DFT results

gaseous Te(tBu)Cl, name: (tert-butyl)chlorotellurium by ωB97M-V//ωB97X-D3(BJ) → Te 5p weight in the excess-electron MO of the relaxed anion 69 %, Cl 3p weight in the excess-electron MO of the relaxed anion 25 %, RMS radius of the excess-electron orbital in the relaxed anion 2.1 Å